Computed values

Q: What does r2SCAN+U give for KVO(PO4) (P4/n) (remark: the magnetic order is undecided)?
A: The net magnetization is 0.12 Bohr magnetons per atom.

Task: estimate the r2SCAN+rVV10 result for YC₃N₅ (No. 14).
Answer: net magnetization 0.00 Bohr magnetons per atom

Q: What does r2SCAN+rVV10 give for Cr3S4-type Co₃Se₄?
A: The net magnetization is 0.00 Bohr magnetons per atom.

Task: estimate the r2SCAN+rVV10 result for InYTe₃ (No. 8).
Answer: net magnetization 0.00 Bohr magnetons per atom

Q: What does r2SCAN meta-GGA give for Cr8Ru16CuAl7 (Fm-3m) (remark: the magnetic order is undecided)?
A: The net magnetization is 0.02 Bohr magnetons per atom.

Task: estimate the r2SCAN+rVV10 result for BeHgSe₂ (No. 122).
Answer: net magnetization 0.00 Bohr magnetons per atom

Q: What does r2SCAN+rVV10 give for BiB₄N₄ (No. 166)?
A: The net magnetization is 0.00 Bohr magnetons per atom.

Task: estimate the r2SCAN+rVV10 result for Au₂Fe₂CuF₁₄ (No. 2).
Answer: net magnetization 0.00 Bohr magnetons per atom

Q: What does r2SCAN+rVV10 give for Ru₂MgTe₅ (No. 44)?
A: The net magnetization is 0.00 Bohr magnetons per atom.

Q: What does r2SCAN meta-GGA give for WLa₂O₅ (No. 87)?
A: The net magnetization is 0.00 Bohr magnetons per atom.

Q: What does r2SCAN meta-GGA give for Ga₂Sr (No. 191)?
A: The net magnetization is 0.00 Bohr magnetons per atom.

Task: estimate the r2SCANh result for Tm₂S₃ (No. 62) (remark: 4f moments left out).
Answer: net magnetization 0.00 Bohr magnetons per atom

Q: What does r2SCAN+rVV10 give for Ta₂MnMgSe₆ (No. 44) (remark: the magnetic order is undecided)?
A: The net magnetization is 0.05 Bohr magnetons per atom.

Task: estimate the r2SCAN meta-GGA result for Li7O2 (R-3m).
Answer: net magnetization 0.00 Bohr magnetons per atom

Task: estimate the r2SCAN meta-GGA result for Ti₁₆Sc₉N₃₀ (No. 12).
Answer: net magnetization 0.00 Bohr magnetons per atom

Q: What does r2SCAN meta-GGA give for Re₂Mo₆WC₉ (No. 189)?
A: The net magnetization is 0.00 Bohr magnetons per atom.

Task: estimate the r2SCAN+rVV10 result for SnMg₄O₅ (No. 12).
Answer: net magnetization 0.00 Bohr magnetons per atom

Q: What does r2SCAN+rVV10 give for NbBi₂O₅ (No. 71)?
A: The net magnetization is 0.00 Bohr magnetons per atom.

Task: estimate the r2SCAN+rVV10 result for Pt₃P₄ (No. 61).
Answer: net magnetization 0.00 Bohr magnetons per atom

Task: estimate the r2SCAN meta-GGA result for CoLaGe₂ (No. 63).
Answer: net magnetization 0.00 Bohr magnetons per atom

Task: estimate the r2SCAN+rVV10 result for CoC (P3m1) (remark: the magnetic order is undecided).
Answer: net magnetization 0.90 Bohr magnetons per atom

Q: What does r2SCAN meta-GGA give for In₂MnV (No. 2) (remark: the magnetic order is undecided)?
A: The net magnetization is 0.10 Bohr magnetons per atom.

Q: What does r2SCANh give for Ga₂SrO₃Se (No. 163)?
A: The net magnetization is 0.00 Bohr magnetons per atom.

Task: estimate the r2SCAN meta-GGA result for W₃TiSi₂ (No. 153).
Answer: net magnetization 0.00 Bohr magnetons per atom

Q: What does r2SCAN meta-GGA give for InZr2SiN5 (P4/nmm)?
A: The net magnetization is 0.00 Bohr magnetons per atom.

Q: What does r2SCAN meta-GGA give for RuAu₂O₅ (No. 38)?
A: The net magnetization is 0.00 Bohr magnetons per atom.

Q: What does r2SCAN meta-GGA give for Ga5Ge2 (C2)?
A: The net magnetization is 0.00 Bohr magnetons per atom.

Q: What does r2SCAN+rVV10 give for ordered NiTe₀.₅S₀.₅ (No. 160)?
A: The net magnetization is 0.00 Bohr magnetons per atom.

Q: What does r2SCAN meta-GGA give for InGe₂ (No. 63)?
A: The net magnetization is 0.00 Bohr magnetons per atom.

Task: estimate the r2SCAN meta-GGA result for MnSe₂ (No. 58).
Answer: net magnetization 0.00 Bohr magnetons per atom
In experiments on MnSe2 (P-3m1), the saturation moment per atom is 1.3 μB (monolayer, film, approximate, MBE-grown on GaSe-seeded GaAs).

Task: estimate the r2SCAN meta-GGA result for TiZr₂O₆ (No. 13).
Answer: net magnetization 0.00 Bohr magnetons per atom

Q: What does r2SCAN meta-GGA give for ordered V₃Sb₀.₅P₀.₅ (No. 93) (remark: the magnetic order is undecided)?
A: The net magnetization is 0.05 Bohr magnetons per atom.